Calculated properties

At the HSE06 on r²SCAN geometries level, an In atom (bonded to 5 O; 3.86 Å from the defect) at an O vacancy (charge 0; the missing O was bonded to 1 In, 1 Ga and 1 Zn; nearest metals In at 1.6 Å, Ga at 1.7 Å, Zn at 2.2 Å, Zn at 3.0 Å and Ga at 3.6 Å) in amorphous InGaZnO4 (remark: such values missed their lab check, which had only other elements; a learned potential made the glass) shows a ¹¹⁵In nuclear quadrupole coupling constant (C_Q) of 192 MHz.
At the harmonic transition-state theory on optB88-vdW//rev-vdW-DF2 level, the reaction MoO2Br2* + SiCl3* → MoO2Br* + SiBrCl3* on Si-terminated hexagonal MoSi2(10-11) (remark: the same calculation in rev-vdW-DF2 missed its lab check on barriers; the surface itself rearranges; a lower path, on which other bonds change too, may exist; further bonds break past the saddle) shows a log10 of the forward rate constant in s⁻¹ at 200 °C, per site at unit coverages of 2.5, a log10 of the forward rate constant in s⁻¹ at 300 °C, per site at unit coverages of 4.2, a log10 of the forward rate constant in s⁻¹ at 400 °C, per site at unit coverages of 5.5 and a log10 of the reverse rate constant in s⁻¹ at 300 °C, per site at unit coverages of 7.2.
According to rev-vdW-DF2//r²SCAN+rVV10, SiF4 adsorbed on α-cristobalite SiO2(101) with 2.4 OSiMe3 and 2.4 OH per nm² (coverage 0.61 per nm², intact) (remark: not checked against measurements; one of several forms of this termination; at best metastable, as a reacted form is lower in r2SCAN+rVV10) has an adsorption energy (negative if bound) of -0.28 eV.
At the transition-state theory on optB88-vdW//r²SCAN+rVV10 level, butyl(dimethylamino)dimethylsilane adsorbed on amorphous Si$_3$N$_4$ surface with 4.3 NH$_2$ nm⁻² and 4.3 NH nm⁻² (2.33 nm² periodic slab, gas held at 10 Pa) (remark: not checked against measurements; one patch of a glass that a learned potential made; the slab has a lower form) shows a lg θ$_{eq}$ for molecular adsorption at 250 °C, with no reactions considered of -6.0.